Simulation summary

formula & symmetry & system & functional & remark & result \\
\hline
a single Pt adatom on W(110) under 1.5% of biaxial tension & - & - & RPBE & not checked against measurements & minimum activation energy for surface diffusion by hopping 0.525 eV \\
Pca2₁ Hf0.5Zr0.5O2 & - & (101) film at +1% biaxial strain, one quasi-random Hf16Zr16O64 cell, lowest unconstrained path found for polarization reversal in 32 formula units & r2SCAN+rVV10 & not checked against measurements; its saddle is one of uniform reversal & activation barrier for ferroelectric switching 55.1 meV per formula unit \\
the reaction AlCl3* → AlCl2* + Cl* on Al-terminated Al3Ta(110) precovered with 8.6 CH3O per nm² & - & 1.4 nm² cell & rev-vdW-DF2 & the saddle has no imaginary mode on a rigid slab; the surface itself rearranges; counts from the reactant's rearranged layer; the top may be too high, as its layer is in a higher form than the reactant's & Al-Cl bond length in the transition state (breaking bond) 3.00 angstrom; net Bader charge of the adsorbate at the transition state -0.92 e; ΔZPE‡ (forward) 0.01 eV \\
MgO & Fm-3m & Co on Mg's site, charge -1, spin 1, about Oh symmetry, nucleus: Co with 6 O at 2.21 Å, part of the defect and with the most spin & PBEsol on HSE06 geometries & transition-metal guests' couplings missed their lab check; the orbital term is left out, and may be large & isotropic HFC a_iso for cobalt-59 -161 MHz; anisotropic ⁵⁹Co hyperfine parameter b (A∥ = a + 2b) 0.00 MHz \\
bare (0001)-oriented ruthenium surface & - & C atom (bonded to H, O and 2 C; C-O 1.42 Å, C-C 1.52 Å) of intact adsorbed Hf(OiPr)4, coverage 0.63 per nm² & RPBE ΔSCF on r2SCAN+rVV10 geometries & not checked against measurements; a charge-transfer final state, so the main line may lie higher & core-level C 1s binding-energy shift (relative to C bonded to H, O and 2 C in gaseous Hf(OiPr)4, after adding the adsorbate-free surface's work function) -0.42 eV \\
amorphous In-Ga-Zn-O (In:Ga:Zn = 1:3:6) & - & O atom (bonded to 1 In, 1 Ga and 2 Zn; 3.90 Å from the defect) at interstitial H (charge +1; as a hydroxyl; nearest metals Zn at 2.5 Å, Zn at 2.5 Å, Zn at 2.6 Å, Ga at 3.1 Å and In at 3.6 Å) & HSE06 on r2SCAN geometries & such values missed their lab check; a learned potential made the glass; includes a lasting rearrangement of the glass & oxygen-17 quadrupolar coupling C_Q 2.60 MHz \\
monoclinic HfO2 & P21/c & P on O's site, threefold O site, charge -1, P relaxed off the site & hybrid DFT (HSE06) & - & minimum phosphorus–oxygen separation within the combined coordination environment of P and its starting site 2.75 angstrom; P–O stretching force constant for the nearest O among the neighbors of P and of its initial site 4.1 eV/Å²; interatomic distance from P to its 2nd nearest O among the neighbours of P and of its original site 2.90 angstrom; P–O stretching force constant for the 2nd nearest O atom among the neighbors of P and of its initial site 3.0 eV/Å² \\
gas-phase electron-impact dissociative ionization MoF5(NiPr2) + e⁻ → NiPr2⁺ (rearranged) + MoF5 + 2e⁻ & - & - & PBE0-D3(BJ)//ωB97X-D3(BJ) & not checked against measurements & thermodynamic threshold (T = 0 K) 6.53 eV \\
cubic boron arsenide & - & C–Si complex (C_As–Si_B), charge 0, C3v symmetry, local vibrational mode: the 4th highest of 9, mostly of atoms other than the defect's C and Si, 2-fold degenerate, in a phonon gap & DFT (r2SCAN) & - & fraction of the mode's kinetic energy on a B atom 1.72 Å from the defect's C atom (largest fraction among 3 such atoms) 0.15; fraction of the mode's kinetic energy on a B atom 1.72 Å from the defect's C atom (2nd largest fraction among 3 such atoms) 0.14; squared amplitude of the normalised mass-weighted eigenvector on a B atom 1.72 Å from the defect C, 3rd largest of 3 such values 0.14; fraction of the mode's kinetic energy on a nearby B atom (largest contribution among 4 such atoms) 0.07; mode kinetic energy fraction on the 2nd-largest contributor of 4 nearby B atoms 0.05; fraction of the mode's kinetic energy on a nearby B atom (3rd largest contribution among 4 such atoms) 0.05 \\
cubic ordered Mg0.25Zn0.75Se & #215 & Mo substituting for Mg (Mo_Mg), an ordered alloy & hybrid DFT (HSE06) & - & FWHM at room temperature of the luminescence from electron capture by a centre of charge +2 0.39 eV \\
tetragonal ordered Ga0.5Al0.5Sb & #115 & Ti substituting for Al (Ti_Al), an ordered alloy, with the pure elements as reservoirs & rev-vdW-DF2 with HSE06 band edges & not checked against measurements & ΔH_f (E_F = E_VBM + E_g/2) 1.24 eV; equilibrium charge state for a mid-gap Fermi level 0.00 e \\
β-Si3N4(0001) with F and NH coverages of 6.0 and 6.0 nm⁻² & - & etch step (*N)2(*NH)SiF + HF(g) → (*N)(*NH)SiF2 + *NH (HF breaking the Si-N back bond (to *N)), 1.50 nm² cell & r2SCAN+rVV10 & - & vibrational zero-point correction to ΔE‡ with respect to the pre-reaction adsorption complex -0.04 eV; ΔZPE (separated reactants → TS) 0.02 eV; ΔZPE for reactant adsorption 0.06 eV \\